r2SCAN+rVV10 predicts that Cs3PmU2S6 in C2/m (remark: 4f levels left out) has a theoretical energy gap E_g in the insulating spin channel of 2.85 eV. DFT-r2SCAN predicts that monoclinic Ba₂ZnF₇ in C2/c has a theoretical energy gap E_g in the insulating spin channel of 7.09 eV. r2SCAN+U predicts that Ca2MnIrO6 in P21/c has a theoretical energy gap E_g in the insulating spin channel of 2.18 eV. DFT-r2SCAN gives MnGaAm3S7 in P63 a theoretical energy gap E_g in the insulating spin channel of 1.67 eV. r2SCAN+U gives rhombohedral Rb₂NiRh₃F₁₂ in R-3m a theoretical energy gap E_g in the insulating spin channel of 1.90 eV. DFT-r2SCAN predicts that FeAlAm3S7 in P63 has a theoretical energy gap E_g in the insulating spin channel of 3.41 eV. r2SCAN+U+rVV10 gives triclinic RbV₂Br₈ in P-1 a theoretical energy gap E_g in the insulating spin channel of 3.31 eV. r2SCAN+U predicts that hexagonal Na₅V₃Cl₁₂ in P-62m has a theoretical energy gap E_g in the insulating spin channel of 5.36 eV. r2SCAN+rVV10 gives triclinic Cu₃NpCl₈ in P-1 a theoretical energy gap E_g in the insulating spin channel of 1.55 eV. DFT-r2SCAN gives triclinic YbPd(CO₃)₂ in P-1 a theoretical energy gap E_g in the insulating spin channel of 1.54 eV. r2SCAN+U gives monoclinic Tl₅U₂Br₁₂ in C2/m a theoretical energy gap E_g in the insulating spin channel of 2.71 eV. r2SCAN+rVV10 gives orthorhombic Ba₂MnInSe₅ in Cmc2₁ a theoretical energy gap E_g in the insulating spin channel of 1.57 eV. r2SCAN+U predicts that rhombohedral CaMn₂PuO₆ in R3 has a theoretical energy gap E_g in the insulating spin channel of 3.59 eV. r2SCAN+U predicts that rhombohedral NaNi(NO₃)₂ in R-3 has a theoretical energy gap E_g in the insulating spin channel of 3.29 eV. r2SCAN+U gives tetragonal GaCrGeO₆ in P4₂nm a theoretical energy gap E_g in the insulating spin channel of 1.80 eV. r2SCAN+rVV10 gives USnS3 in Pnma a theoretical energy gap E_g in the insulating spin channel of 2.25 eV. DFT-r2SCAN predicts that tetragonal Ba₅Ca₂Nb₃O₁₅ in I4/m has a theoretical energy gap E_g in the insulating spin channel of 3.71 eV. DFT-r2SCAN gives CoMnS4 in P21/c a theoretical energy gap E_g in the insulating spin channel of 1.44 eV. r2SCAN+U+rVV10 predicts that MoBr3Cl in C2/m has a theoretical energy gap E_g in the insulating spin channel of 2.88 eV. DFT-r2SCAN predicts that cubic Cr₃S₄ in Fd-3m has a theoretical energy gap E_g in the insulating spin channel of 2.47 eV. r2SCAN+U gives cubic Cu₃Mn₄ThO₁₂ in Im-3 a theoretical energy gap E_g in the insulating spin channel of 2.62 eV. DFT-r2SCAN gives orthorhombic Cu₃GeO₄ in Pmn2₁ a theoretical energy gap E_g in the insulating spin channel of 0.68 eV. r2SCAN+rVV10 predicts that trigonal NaCuIrBr₆ in P-31c has a theoretical energy gap E_g in the insulating spin channel of 2.13 eV. r2SCAN+U predicts that rhombohedral NaCe₃Br₈ in R-3m has a theoretical energy gap E_g in the insulating spin channel of 4.51 eV.